* cubic Sc2IrZn intermetallic (space group Fm-3m, No. 225): r2SCAN meta-GGA E_form -0.8 eV atom⁻¹
* KAg2SnCl8 (space group P-1): r2SCAN+rVV10 E_form -1.1 eV atom⁻¹
* AgCuZnGeTe4 (space group I-4): r2SCAN+rVV10 E_form -0.2 eV atom⁻¹
* orthorhombic La2Co2Cu intermetallic (space group Immm, No. 71): r2SCAN meta-GGA E_form 0.0 eV atom⁻¹
* C24H12B2N4O4 (space group P-1): r2SCAN+rVV10 E_form -0.1 eV atom⁻¹
* monoclinic VCoRh intermetallic (space group Cm, No. 8): r2SCAN meta-GGA E_form -0.2 eV atom⁻¹
* orthorhombic FeNi intermetallic (space group Pmmn, No. 59): r2SCAN meta-GGA E_form 0.0 eV atom⁻¹
* orthorhombic ZrBrCl2 (space group Amm2, No. 38): r2SCAN+rVV10 E_form -1.9 eV atom⁻¹
* MgSeO3·6H2O (space group R3): r2SCAN+rVV10 E_form -1.2 eV atom⁻¹ [expt.: formation enthalpy -1.2199 eV/atom (single crystal, 298.15 K, solution calorimetry)]
* monoclinic barium beryllium plutonium nitride (BaBePuN3) (space group P21/m, No. 11): r2SCAN meta-GGA E_form -1.1 eV atom⁻¹
* tetragonal SrGa2S4 (strontium thiogallate) (space group I422, No. 97): r2SCAN meta-GGA E_form -1.3 eV atom⁻¹
* tetragonal Ti2Y2Si2C (space group I4/mmm, No. 139): r2SCAN meta-GGA E_form -0.9 eV atom⁻¹
* monoclinic SnIn2Br2Cl2 (space group C2/m, No. 12): r2SCAN+rVV10 E_form -0.9 eV atom⁻¹
* tetragonal Ag3Au4In intermetallic (space group I4/mmm, No. 139): r2SCAN meta-GGA E_form -0.1 eV atom⁻¹
* SrNi2Si2 (space group Fddd): r2SCAN meta-GGA E_form -0.6 eV atom⁻¹
* Zn2Ga9Al (space group P4/mmm): r2SCAN meta-GGA E_form 0.2 eV atom⁻¹